Calculated properties

β-Si3N4(0001) with 6.0 OH and 6.0 NH per nm², reaction O-H* + MoO2Cl2 → O-MoO2Cl* + HCl at a full inhibitor layer of bis(dimethylamino)dimethylsilane (bound by SiMe2(NMe2)2 + H* → SiC4H12N* + C2H7N; 2.0 per nm²), 1.50 nm² cell
functional: r2SCAN+rVV10
remark: not checked against measurements; an unconfirmed saddle; the slab has a lower form
TS energy relative to separated reactants: 0.99 eV
Ea from the adsorbed state: 1.66 eV

OH-terminated amorphous SiO2 (4.1 OH nm⁻²), reaction O-H* + MoCl5 → O-MoCl4* + HCl at a full inhibitor layer of butanoic acid (bound by nPrCOOH + OH* → C4H7O2* + H2O; 3.4 per nm²), lateral cell area: 1.45 nm²
functional: HSE06-D3(BJ)//r2SCAN+rVV10
remark: not checked against measurements; an unconfirmed saddle; one patch of a glass that a learned potential made; the slab has a lower form
TS energy relative to separated reactants: 1.65 eV
Ea from the adsorbed state: 2.98 eV
increase in TS energy caused by the inhibitor, relative to the uninhibited surface, each at its best site: 2.16 eV

W(110) (clean surface), reaction MoF6 → MoF5* + F* at a full inhibitor layer of aniline (bound by aniline → C6H6N* + ½ H2; 2.0 per nm²), less one molecule per cell,, lateral cell area: 1.48 nm²
functional: rev-vdW-DF2//r2SCAN+rVV10
remark: not checked against measurements; from a constrained structure, not a true saddle; other bonds change too
TS energy relative to separated reactants: -3.88 eV
increase in TS energy caused by the inhibitor, relative to the uninhibited surface, each at its best site: -1.27 eV

Ru(0001) (clean surface), reaction [C4H10O3P]H* + Hf(MeCp)2Me(OMe) → [C4H10O3P]Hf(MeCp)2(OMe)* + CH4 (Hf(MeCp)2Me(OMe) = methoxo(methyl)bis(methylcyclopentadienyl)hafnium) at a full inhibitor layer of butylphosphonic acid (bound by BuPO3H2 → PC4H10O3* + ½ H2; 5.7 per nm²), less one molecule per cell,, lateral cell area: 1.57 nm²
functional: optB88-vdW//r2SCAN+rVV10
remark: not checked against measurements; from a constrained structure, not a true saddle; the reference layer relaxed to a lower form
TS energy relative to separated reactants: 2.97 eV
Ea from the adsorbed state: 4.05 eV